{"formula": "clean Ru(0001)", "case": "band of the C-C stretch of CH bonded to two C and Ru (mixed with the bend of CH bonded to two C and two Ru; the 4th highest in wavenumber of 4 such; one mode per cell) at the reacting site after the step RuCp2 → C10H9Ru* + H* (RuCp2 dissociates at a C-H bond of a ring), 1.0 nm² cell", "xc": "PBEsol", "remark": "the product may have lower forms", "mean bond length ⟨r⟩ of the stretching bonds [Å]": 1.433}
{"formula": "bare Al(111)", "case": "band of the antisymmetric N-C stretch of CH3 bonded to N (mixed with the rock of CH3 bonded to N; the higher in wavenumber of 2 such; one mode per cell) at the reacting site before the step SiMe3* → SiMe2* + Me* (earlier: SiMe3(NMe2) dissociates at its bond to NMe2), 1.1 nm² cell", "xc": "rev-vdW-DF2", "mean bond length ⟨r⟩ of the stretching bonds [Å]": 1.478}